Calculated properties

Q: What does r2SCAN+rVV10 on rev-vdW-DF2 geometries give for an ordered monolayer of the alcohol C18H38O (R-OH → RO* + ½ H2, R = octadecyl) on clean molybdenum (110) surface (coverage 4.09 molecules nm⁻², 2 per surface cell) (remark: not checked against measurements)?
A: The ΔE$_{rxn}$ per molecule (vs uncoated surface + gas, negative if favourable) is -3.26 eV and the work function of the surface without the monolayer is 4.77 eV.